Mn2VO4 [C2/m] (on the lattice of Zn2VO4) was studied in HSE06 hybrid DFT, where its net magnetic moment μ equals 1.6 μB per atom.
Y5InN6 [No. 10] (under biaxial strain of +2.4% in the (010) plane) was studied in DFT (PBEsol), where its volume per atom equals 15 Å3/atom.
Within r2SCAN meta-GGA, Zn3SeS2 [No. 9] is found to have a volume per atom of 21 Å3/atom.
Ga2AlBP4 [No. 156] was studied in GFN1-xTB (tight binding), where its lowest ω_opt(Γ) (< 0 if imaginary) equals 64.46 cm⁻¹.
Within DSH, Ga2Al3As3Sb2 [No. 44] is found to have a calculated E_gap of 1.5 eV.
Within r2SCAN+rVV10, Zn2SnPbSb4 [No. 82] is found to have a DOS within ~0.4 eV of EF of 0.096 states/eV per atom.
CoRh3Sn8 [P422] was studied in HSE06 hybrid DFT, where its ΔHf equals -0.3 eV/atom.
Within DD-r2SCANH, TlHSiF6 [No. 1] is found to have a calculated smallest valence-to-conduction band gap at the same k-point of 9.782 eV.
Within r2SCAN+D3(BJ), Sn3Ge2Pb [I-4m2] is found to have a calculated E_gap of 0.0 eV.
YZrPt [No. 129] was studied in r2SCAN meta-GGA, where its ΔHf equals -0.9 eV/atom.
Experiment gives ZnS (P63mc) a band gap of 3.91 eV (2H, 2 K, gap at Gamma). Within HSE06 hybrid DFT, wurtzite ZnS [No. 186] is found to have a calculated E_gap of 3.4 eV.
Rb2SO2F4 [I4/mmm] was studied in DFT (PBEsol) (remark: without LO-TO splitting), where its highest optical phonon frequency at Γ equals 1143 cm⁻¹.
Within HISS, Au2Pt [No. 71] (at the lattice parameters of Rh2Pt) is found to have a calculated E_gap of 0.0 eV.
Within r2SCAN meta-GGA, HfZr3Zn2In2 [No. 107] is found to have a DOS within ~0.4 eV of EF of 0.767 states/eV per atom, a maximum zone-centre phonon frequency ω_max of the modelled cell of 224.5 cm⁻¹ and an E_mix (ref. Zr2ZnIn and Hf2ZnIn, both P4/mmm) of -1.580 meV/atom.
Within mBEEF, Au2Al2SeS3 [No. 1] is found to have a directionally averaged hole effective mass (harmonic mean) of 0.399 m_e.
Sc2CoIn [No. 123] (under biaxial strain of -1% in the (100) plane) was studied in PBEsol+DMFT, where its calculated E_gap equals 0.0 eV.